tetragonal LaYSc2Zn2In2 (space group P-4m2, No. 115)
functional: LDA
DOS near E_F (about ±0.4 eV): 0.841 states/eV per atom

TaIr (space group Pmma), W substituting for Ir (site 1 of 2), 8.33% W
functional: GGA-PBEsol
DOS near E_F (about ±0.4 eV): 0.778 states/eV per atom

monoclinic Sc5ZrP6 (space group C2/m, No. 12), neutral vacancy on the P sublattice (site 2 of 2), periodic cell with 36 atoms
functional: r2SCAN+SOC
DOS near E_F (about ±0.4 eV): 0.262 states/eV per atom

MnFe3Ni (space group Fmm2)
functional: GGA-PBEsol
DOS near E_F (about ±0.4 eV): 1.234 states/eV per atom
DOS spin polarization near E_F: 16.16 %
largest local spin magnetic moment μ_spin: 2.309 μB

Ta2Co (space group I4/mcm), Pb substituting for Co, 1 in 8
functional: HISS
DOS near E_F (about ±0.4 eV): 0.486 states/eV per atom

A15 Nb3Ge, Rh atom occupying a Ge lattice site, 1-in-8 replacement
functional: r²SCAN
DOS near E_F (about ±0.4 eV): 0.934 states/eV per atom

Sr7CaSb2As2 (space group C2), middle pair
functional: HSE06
DOS near E_F (about ±0.4 eV): 0.414 states/eV per atom

trigonal AgZnIn (space group P3m1, No. 156)
functional: HSE06
DOS near E_F (about ±0.4 eV): 0.276 states/eV per atom

tetragonal SrMg6AlIn (space group P4mm, No. 99)
functional: r²SCAN
DOS near E_F (about ±0.4 eV): 0.376 states/eV per atom
Hill-averaged shear modulus G_H: 22.24 GPa
modulus of elasticity (Hill average): 56.29 GPa
mixing enthalpy with respect to P4/mmm SrMg6Al2 and P4/mmm SrMg6In2: -0.724 meV atom⁻¹
VRH Poisson's ratio: 0.265
longitudinal wave speed c_L in a polycrystal: 5.007 km/s

cubic MnAl (space group Pm-3m, No. 221)
functional: HSEsol
DOS near E_F (about ±0.4 eV): 0.327 states/eV per atom
DOS spin polarization near E_F: -47.25 %
largest local spin magnetic moment μ_spin: 3.704 μB
measured: MnAl (τ, P4/mmm): ordered moment 1.94 μB (for Mn)

Co2Pd7Ni5 (space group P3m1), Mn substituting for Ni (site 4 of 5), 20% Mn
functional: r²SCAN
DOS near E_F (about ±0.4 eV): 0.981 states/eV per atom
DOS spin polarization near E_F: -62.55 %
total spin magnetic moment of the cell: 13.39 μB
largest local spin magnetic moment μ_spin: 3.893 μB

monoclinic YSc3Si6Ge6 (space group Cm, No. 8)
functional: r²SCAN
DOS near E_F (about ±0.4 eV): 0.332 states/eV per atom
Hill-averaged shear modulus G_H: 63.85 GPa
modulus of elasticity (Hill average): 154.8 GPa
mixing enthalpy with respect to C2/m Y2Si3Ge3 and C2/m Sc2Si3Ge3: 9.568 meV atom⁻¹
VRH Poisson's ratio: 0.212
longitudinal wave speed c_L in a polycrystal: 6.077 km/s

Mg2Rh5GaB2 (space group P4/mbm)
functional: mBEEF
DOS near E_F (about ±0.4 eV): 0.257 states/eV per atom

tetragonal MgNbPt2 (space group P4/mmm, No. 123), neutral H interstitial defect, periodic cell with 32 atoms
functional: vdW-DF3-opt2
DOS near E_F (about ±0.4 eV): 0.425 states/eV per atom

cubic CuTeSe (space group P2_13, No. 198)
functional: HSEsol
DOS near E_F (about ±0.4 eV): 0.508 states/eV per atom

orthorhombic YbCu4Al8 (space group Immm, No. 71), neutral Yb-on-Cu antisite, periodic cell with 26 atoms
functional: GGA-PBEsol
remark: doubtful: it relaxed to a cell whose proportions differ from the given one's by over 8%
DOS near E_F (about ±0.4 eV): 0.699 states/eV per atom

2H-NbS2 (space group P6_3/mmc, No. 194), Mg atom occupying a Nb lattice site, 1-in-8 replacement
functional: GFN1-xTB (tight binding)
remark: doubtful: it relaxed to a cell whose proportions differ from the given one's by over 8%
DOS near E_F (about ±0.4 eV): 0.924 states/eV per atom

body-centered cubic Au, substitutional Cr impurity, doped with 12.5% chromium
functional: r²SCAN
DOS near E_F (about ±0.4 eV): 0.340 states/eV per atom
DOS spin polarization near E_F: 26.27 %
total spin magnetic moment of the cell: 4.356 μB
largest local spin magnetic moment μ_spin: 4.009 μB

monoclinic FeNiSe4 (space group P2_1/c, No. 14)
functional: BEEF-vdW
DOS near E_F (about ±0.4 eV): 0.632 states/eV per atom
DOS spin polarization near E_F: -0.22 %
largest local spin magnetic moment μ_spin: 0.265 μB

triclinic Sr3PdGa3 (space group P-1, No. 2)
functional: GGA-PBEsol
DOS near E_F (about ±0.4 eV): 0.723 states/eV per atom

fluorite-type PtSn2 (space group Fm-3m), Ga substituting for Pt, 1 in 8
functional: rev-vdW-DF2
remark: doubtful
DOS near E_F (about ±0.4 eV): 0.451 states/eV per atom

triclinic Pd2BiO4 (space group P-1, No. 2)
functional: LDA
DOS near E_F (about ±0.4 eV): 0.234 states/eV per atom

monoclinic Hf2NiAs (space group P2_1/m, No. 11)
functional: HISS
DOS near E_F (about ±0.4 eV): 0.406 states/eV per atom

orthorhombic Ti3InN (space group Cmmm, No. 65), As atom occupying a N lattice site, 1-in-6 replacement
functional: GGA-PBEsol
DOS near E_F (about ±0.4 eV): 0.691 states/eV per atom